First-principles data

transition-state theory on rev-vdW-DF2//r²SCAN+rVV10 gives the reaction C5H7O2* + H* → Hacac at a full inhibitor layer of acetylacetone (enol) (bound by Hacac + OH* → C5H7O2* + H2O; 2.8 per nm²) on wz-CoO(0001) with 5.7 bridging OH nm⁻², as a model of the native oxide on cobalt (surface cell area 1.40 nm²) (remark: r2SCAN+rVV10 missed its lab check on layers' densities and losses; this method nearly closes the oxide's gap) an Arrhenius parameter E_a for the forward rate constant at 250 °C of 1.36 eV, a log10(k_f/s⁻¹) at 250 °C of -0.3, a log10 of the reverse rate constant in s⁻¹ at 250 °C of 8.7, an Arrhenius activation energy of the gaseous product's desorption step, 250 °C of 0.85 eV and a log10 of the rate coefficient for desorption of the gaseous product in s⁻¹ at 250 °C of 10.1.